Task: estimate the HSE06 on r²SCAN geometries result for a Ga atom (bonded to 4 O; 3.68 Å from the defect) at an O vacancy (charge +2; the missing O was bonded to 3 In; nearest metals In at 2.2 Å, In at 2.3 Å, In at 2.6 Å, Ga at 3.3 Å and Zn at 3.7 Å) in low-density a-InGaZnO₄ model with ρ = 4.75 g·cm⁻³ (remark: such values missed their lab check; a learned potential made the glass; includes a lasting rearrangement of the glass).
Answer: ⁷¹Ga quadrupolar coupling constant C_Q 13.2 MHz